Simulation summary

At the r²SCAN level, interstitial C at the Σ17 (1 -5 5)/(-7 -1 1) asymmetric grain boundary (61.9°) in fluorite CoSi2 (site 14 of 107, sorted from most to least stable with an ML potential, 0.99 solute atoms nm⁻²) shows a nearest-neighbour C–Si spacing (minimum) of 1.86 angstrom and a Voronoi volume of the carbon solute atom of 10.1 Å³.
At the r²SCAN level, C substituting for Si at the (011) twin boundary in C54 TiSi2 (3.53 solute atoms per nm², with a the shortest axis and c the longest) shows a nearest-neighbour C–Si spacing (minimum) of 1.91 angstrom, a nearest-neighbour C–Ti spacing (minimum) of 2.37 angstrom, a net atomic charge of the C solute from Bader analysis of -1.85 e and a Δδ_n (normal expansion, relative to clean GB) of -0.21 angstrom.
At the r²SCAN level, interstitial C in RuSi (space group Pm-3m) (most stable site, C next to 2 Si and 4 Ru) shows a nearest C–Si separation of 1.80 angstrom, a nearest C–Ru separation of 2.12 angstrom and a d(C–nearest ideal Si site) of 1.46 angstrom.
At the r²SCAN level, the asymmetric 104° (2 -3 5)/(-1 0 -1) GB in MnP-type NiSi with interstitial C (site 133 of 147, sorted from most to least stable with an ML potential, 0.79 solute atoms nm⁻²) (remark: may depend on the cell's size) shows a nearest-neighbour C–Si spacing (minimum) of 1.82 angstrom, a net atomic charge of the C solute from Bader analysis of -2.18 e and a Voronoi volume of the carbon solute atom of 8.6 Å³.